1. a-InGaZnO₄ at a low density of 5.53 g/cm³, O atom (bonded to 3 In and 1 Ga at 1.90 to 2.32 Å), defect-free quenched configuration #1: r2SCAN (remark: such values missed their lab check; a learned potential made the glass) ¹⁷O quadrupole coupling C_Q (eQV_zz/h) -2.88 MHz, asymmetry parameter η of the electric field gradient tensor 0.75